crystal & symmetry & system & functional & remark & result \\
\hline
pyridine adsorbed on bare anatase TiO2(001) & - & associative (non-dissociative) adsorption at 0.78 nm⁻² & HSE06-D3//r2SCAN+rVV10 & the real surface's reconstruction is left out; the surface is metastable, as it has a lower form; a bond of the surface opens & binding energy to the surface (negative if bound) -1.74 eV \\
gas-phase protolysis MoH2Cp2 + CH3CH2OH → MoH(CH3CH2O)Cp2 + H2 & - & - & ωB97X-D3(BJ) & - & length of the reacting Mo–H bond in the first reactant 1.67 angstrom; BO_Mayer(Mo–H) of the reacting bond in reactant 1 0.84; Hirshfeld atomic charge on molybdenum in reactant 1 0.35 e; length of the reacting H–O bond in the second reactant 0.96 angstrom; H–O Mayer bond order in the second reactant (reacting bond) 0.98 \\
hexagonal GaN & - & Mn_Ga-Sc_Ga pair, charge +2, spin 1, about Cs symmetry, nucleus: Ga with 4 N at 1.92 to 2.04 Å, 3.2 Å from the atom with the most spin, mean of 2 alike & DD-PBE0 on HSE06 geometries & the isotropic part lacks core polarization & isotropic hyperfine parameter a(⁶⁹Ga) 23.3 MHz; Ga-69 dipolar hyperfine constant A_dip (A∥ = A_iso + 2A_dip) 1.94 MHz \\
La2Si2O7 in non-crystalline form & - & one Ar atom, energetically preferred site in one glass model, centered 2.22 Å from the nearest atom of the unperturbed network, closest approach Ar–O at 2.84 Å & r2SCAN on r2SCAN+rVV10 geometries & not checked against measurements; a learned potential made the glass; bonds of the glass change & insertion energy (from the gas phase, negative when bound) 0.69 eV \\
pristine Mo(110) & - & C atom (bonded to H, 2 C and Ni, and to Mo of the surface; one of 2 alike) of intact adsorbed NiCp2, coverage = 0.89/nm2 & r2SCAN ΔSCF on r2SCAN+rVV10 geometries & not checked against measurements; partly dissociated, with a bond stretched by over 18%; at best metastable, as a reacted form is lower & work-function-corrected C 1s binding energy shift vs. C with 4 bonded H neighbours in CH4 vapour (Φ of the adsorbate-free surface added) -2.10 eV; C 1s binding-energy shift excluding final-state relaxation, with the pre-adsorption surface work function added (reference: C bonded to 4 H in gas-phase CH4) 2.14 eV; final-state (FS) term of the C 1s CLS (ref. C bound to 4 H in CH4 gas, adsorbate-free surface WF added) -4.24 eV \\
Al3As4In & P-43m & Ru_i, ordered alloy & r2SCAN with HSE06 band edges & a lower state may be missing; less sure for a partly filled d or f shell; a charge may not be stable & (0/-2) transition level above the valence band 1.97 eV; (0/-2) transition level below the conduction band 0.18 eV \\
a shorted capacitor of polar (Pca21) ZrO2 (111) between Au(111) electrodes & - & 6 cation planes thick, fcc Au strained to fit the film, abrupt single-domain model, polarization counted from cubic fluorite & PBEsol on r2SCAN+rVV10 geometries & the same calculation in HSE06 missed its lab check; the electrode is strained by up to 6.8%; an electrode reconstructed & EC − EF at the interface that the polarisation points away from 1.90 eV; EC − EF at the interface that the polarisation points towards 1.62 eV; Schottky barrier for holes ΦBp (P away from the contact) 1.95 eV; hole injection barrier at the electrode to which the polarization points 2.23 eV \\
monoclinic O2Zr & P21/c & S_O, charge +1, spin 1/2, on the O site with 3 Zr at a mean 2.09 Å, about C1 symmetry, nucleus: O with 3 Zr at 2.08 to 2.16 Å, 2.6 Å from the atom with the most spin & hybrid DFT (HSE06) & this charge is never the stable one & smallest-magnitude principal value of the ¹⁷O hyperfine tensor -1.50 MHz; ¹⁷O HFC principal value Aii (second largest in magnitude) -1.72 MHz; largest-magnitude principal value of the ¹⁷O hyperfine tensor -14.6 MHz; core-polarization contribution to the ¹⁷O isotropic hyperfine coupling constant 3.38 MHz \\
gaseous Cu(nacnac)(OH2) & - & name: aqua(N,N'-dimethyl-2,4-pentanediiminato)copper & G0W0@ωB97X-D3(BJ)//ωB97X-D3(BJ) & not checked against measurements & EB of occupied level 13 (numbered from the HOMO, degenerate levels grouped) 13.5 eV; EB of occupied level 14 (numbered from the HOMO, degenerate levels grouped) 14.0 eV; EB of occupied level 15 (numbered from the HOMO, degenerate levels grouped) 14.0 eV; EB of occupied level 16 (numbered from the HOMO, degenerate levels grouped) 14.2 eV; EB of occupied level 17 (numbered from the HOMO, degenerate levels grouped) 14.8 eV; EB of occupied level 18 (numbered from the HOMO, degenerate levels grouped) 15.4 eV \\
amorphous indium gallium oxide with an atomic In:Ga ratio of 2:1 & - & O atom (neighbours Ga at 1.89 Å (which has 4 O), Ga at 1.95 Å (5 O), In at 2.11 Å (6 O)), defect-free, melt-quenched sample 8 & r2SCAN ΔSCF & not checked against measurements; a learned potential made the glass & O 1s core-level shift (CLS) from the mean O binding energy in the pristine film 0.40 eV \\
Co(tmeda)Cl2 adsorbed on Co/Si-terminated CoSi2(110) & - & tmeda: tetramethylethylenediamine & rev-vdW-DF2 & some starts fell apart, so it may be short-lived & ΔZPE of adsorption 0.04 eV; sum of net atomic Bader charges over the adsorbate -0.54 e; ΔWF on adsorption, 1.62 nm² per adsorbate -1.28 eV; ω_max of the adsorbate (harmonic) 3061 cm-1 \\
Ge at the Σ3 (112)[1-10] symmetric tilt grain boundary in fcc Cu & - & substituting for Cu on the boundary plane, one solute atom per 0.63 nm² & DFT (r2SCAN) & this method missed its lab check & segregation energy relative to a substitutional site in bulk Cu (negative = favorable segregation) -0.09 eV \\
interstitial H in amorphous In-Ga-Zn oxide (In:Ga:Zn = 3:1:2) & - & 168-atom sample no. 3, Fermi level at the conduction band minimum, against ½H2 & HISS & a learned potential made the glass; not checked against measurements; includes a lasting rearrangement of the glass & minimum formation energy across sites in the -1 charge state (O–H configuration with two electrons trapped nearby) 0.20 eV \\
interstitial-type H defect near the boundary of non-crystalline HfO2 on non-crystalline Al2O3 & - & distance to interface 1 = 1.1 Å, in a-Al2O3, CN(O) = 1 at q = +1, CN(Al) = 1 and CN(Hf) = 1 at q = -1 & DFT (r2SCAN) & one site in one model; one charge is only metastable; its depth differs with its charge; the same calculation in HSE06 missed its lab check & (+1/0) charge transition level above the VBM of amorphous HfO2 4.57 eV \\
NH3 on Ir(211) with 1.8 preadsorbed CH2CHCH2 per nm² & - & in-plane cell area 1.09 nm² & rev-vdW-DF2 & this method missed its lab check on clean surfaces & ΔE_ads (negative for stable adsorption) -1.14 eV; change in adsorbate binding energy from the clean surface (positive = weakened, negative = strengthened) 0.32 eV \\
bare rutile SnO2(110) & - & surface O atom (bonded to H and 2 Sn; level with the adsorbate-free surface's top heavy atom) beside reacted HCOOH (split into CHO2 (on Sn) and H (on O)), coverage 0.78 per nm² & r2SCAN on r2SCAN+rVV10 geometries & other products may be lower & initial-state Bader charge of O (no core hole) -1.28 e; net Bader charge of the core-ionized oxygen atom, core-hole charge included -0.84 e \\